Q: What does r2SCAN+rVV10 shifted to the HSE06 gap give for Tl$_2$PbI$_4$ (space group C2/m)?
A: The index of refraction at 589 nm along a principal axis tilted 6° from a is 2.67, the refractive index n$_b$ at 589 nm is 2.76 and the principal refractive index at 589 nm (axis nearly normal to the ab plane) is 2.79.

Task: estimate the r2SCAN shifted to the HSE06 gap result for KNaB12H12 (space group P1).
Answer: energy at which direct absorption first reaches 1 per micrometre 7.20 eV, calculated energy difference ΔE (absorption onset minus band gap) 0.72 eV, energy at which direct absorption first reaches 10 per micrometre 7.62 eV, direct optical absorption coefficient α at λ = 589 nm 0.00 per μm and theoretical maximum power conversion efficiency of a 0.5 μm thick solar cell from direct absorption 0.0 %

Task: estimate the r²SCAN result for Sc$_3$HfZr$_4$N$_8$ (space group R$\bar{3}$m).
Answer: electronic density of states N(E$_F$) with SO coupling 0.24 per eV per atom and spin-orbit-corrected cohesive energy E$_{coh}$ 6.98 eV per atom

Task: estimate the r2SCAN+U result for CaMgMnF$_6$ (space group P$\bar{3}$1c).
Answer: DOS effective mass m$_d$* of the conduction band 0.57 m_0, effective conduction band density of states (300 K) 1.1e+19 per cm³, energy offset of the next same-spin conduction band 1.06 eV and splitting between the top valence band and the next same-spin band 0.00 eV

Task: estimate the r2SCAN+rVV10 result for TlCuAsCl$_6$ (space group C2).
Answer: hole eff. mass (4° from c) 1.2 m_0, m$_h$* (∥ b) 2.7 m_0 and hole effective mass m$_h$* at 4° from the (100) normal 2.8 m_0

Task: estimate the r2SCAN+rVV10 result for GeO (space group Imm2) (remark: elastically unstable).
Answer: stiffness coefficient c$_{11}$ 128 GPa, stiffness coefficient c$_{12}$ -1.3 GPa, stiffness coefficient c$_{13}$ 17.0 GPa, stiffness coefficient c$_{22}$ 14.7 GPa, stiffness coefficient c$_{23}$ 0.1 GPa and stiffness coefficient c$_{33}$ 20.6 GPa

Q: What does r²SCAN give for Sc$_2$IrGe (space group P2$_1$/m)?
A: The stiffness coefficient c$_{11}$ is 196 GPa, the stiffness coefficient c$_{12}$ is 91.5 GPa, the stiffness coefficient c$_{13}$ is 81.0 GPa, the stiffness coefficient c$_{22}$ is 205 GPa, the stiffness coefficient c$_{23}$ is 109 GPa and the stiffness coefficient c$_{33}$ is 114 GPa.

Q: What does r²SCAN give for Sc2Rh2In3 (space group C2/m)?
A: The electronic DOS at the Fermi energy is 0.47 per eV per atom.

Q: What does r²SCAN give for TlAcCl (space group R$\bar{3}$m)?
A: The r²SCAN bandgap excluding SOC is 0.83 eV.

Task: estimate the r²SCAN result for Pr2Cu2Cd (space group C2/m).
Answer: Pr 5d PDOS per atom integrated over occupied states 2.5, band center ε_5d − E$_F$ of occupied Pr states -1.90 eV, Cu 3d PDOS per atom integrated over occupied states 9.7, band center ε_3d − E$_F$ of occupied Cu states -3.32 eV, Cd 4d PDOS per atom integrated over occupied states 9.9 and band center ε_4d − E$_F$ of occupied Cd states -8.89 eV

Task: estimate the r²SCAN result for BaZnGa (space group Cmce).
Answer: ⟨q$_{Bader}$⟩(Ba) 1.20 e, ⟨q$_{Bader}$⟩(Zn) -0.47 e and ⟨q$_{Bader}$⟩(Ga) -0.73 e

Q: What does r²SCAN give for InGa$_{14}$Sn (space group Amm2)?
A: The In 5s PDOS per atom integrated over occupied states is 1.1, the band center ε_5s − E$_F$ of occupied In states is -4.90 eV, the In 5p PDOS per atom integrated over occupied states is 1.6, the band center ε_5p − E$_F$ of occupied In states is -3.85 eV, the Ga 4s PDOS per atom integrated over occupied states is 1.1 and the band center ε_4s − E$_F$ of occupied Ga states is -5.86 eV.

Task: estimate the HSE06 result for CuPd$_2$F$_6$ (space group P4$_2$/mnm).
Answer: calculated minimum direct energy gap 3.38 eV

Task: estimate the r²SCAN result for Yb3Ge5 (space group P-62m).
Answer: CIELAB lightness L* 80, a* coordinate in CIELAB color space -7, colour coordinate b* 3 and chroma (C*$_{ab}$) 7

Q: What does r²SCAN give for YScS2 (space group R3m)?
A: The λ$_{dip}$ (reflectance) is 410 nm and the R at the reflectance dip is 11 %.

Q: What does r²SCAN give for MnAuZn2 (space group Fm-3m)?
A: The absorption cross section per particle volume (C$_{abs}$/V) for a small sphere immersed in water, 400 to 700 nm is 22 μm²/μm³ and the absorption cross section per particle volume (C$_{abs}$/V) for a small sphere immersed in water, 700 to 1350 nm is 6.1 μm²/μm³.